low-density a-InGaZnO₄ model with ρ = 5.53 g·cm⁻³, In atom (neighbours O at 2.12, 2.15 and 2.17 Å; H at 1.78 Å; nearest metal Ga at 3.34 Å; 1.78 Å from the defect) at an O vacancy with one H 2.6 Å away (charge 0; as H on metal; the missing O was bonded to 4 In; the metals nearest to the vacant site are In at 2.1 Å, In at 2.2 Å, In at 2.6 Å, In at 2.7 Å and Ga at 3.6 Å)
functional: LAK on r2SCAN geometries
remark: not checked against measurements; a learned potential made the glass; the isotropic part lacks core polarization; this form is never the stable one in HSE06
isotropic ¹¹⁵In hyperfine coupling: 635 MHz
principal ¹¹⁵In hyperfine value (smallest in size): 566 MHz
principal ¹¹⁵In hyperfine value (middle in size): 567 MHz
principal ¹¹⁵In hyperfine value (largest in size): 773 MHz

Si–Si bond oxidation in SiH₂(OH)-SiF₃ (Si cluster model) by aqueous HO₂⁻, 3 additional explicit waters, etchant concentration 1 mol L⁻¹, via a stepwise oxidation mechanism, not the lowest route located
functional: ωB97M-V/C-PCM//B3LYP-D4
remark: this method missed its lab check
Gibbs energy barrier at 25 °C (largest rise from the reactants or any minimum reached first): 75.1 kJ/mol

clean (111) surface of rhodium, surface Rh atom (bonded to 9 Rh, and to Cl of the adsorbate; level with the adsorbate-free surface's top heavy atom; one of 6 alike) beside intact adsorbed WCl6, adsorbate coverage of 1.01 per nm²
functional: r2SCAN+rVV10
remark: at best metastable, as a reacted form is lower
shortest bond length Rh-Rh: 2.62 Å
longest bond length Rh-Rh: 2.74 Å
bond length Rh-Cl (to the adsorbate): 2.36 Å

SiO₂(101) (α-cristobalite, 4.9 single silanols/nm²), band of the Hf-O stretch of O bonded to Hf and Zr (mixed with the Zr-O stretch of O bonded to Hf and Zr; one mode per cell) at the reacting site after the step Zr-O-H* + HfCl4 → Zr-O-HfCl3* + HCl (earlier: ZrCl4 binds at O-H and loses Cl as HCl, then H2O replaces the grafted group's Cl with OH, releasing HCl (three times)), simulation cell of 1.6 nm²
functional: r2SCAN+rVV10
remark: not checked against measurements; the product may have lower forms; less sure, as it couples to atoms that were held
infrared intensity (per cell, field normal to the surface): 14 km/mol